DFT results

The complex formed by yttrium substituting for zirconium and carbon substituting for oxygen (Y_Zr–C_O) in monoclinic ZrO2 [P2_1/c, #14] (C1-symmetric defect at the 3-fold O site, q = +3) was studied in RPBE at r²SCAN's lattice, where its average distance between the defect C atom and 2 neighboring O atoms equals 1.321 Å.
Within RPBE at r²SCAN's lattice, the complex formed by gallium substituting for indium and carbon substituting for oxygen (Ga_In–C_O) in bixbyite In2O3 [Ia-3, #206] (C1-symmetric defect with net charge +2) is found to have an average distance between the defect C atom and 2 neighboring O atoms of 1.282 Å.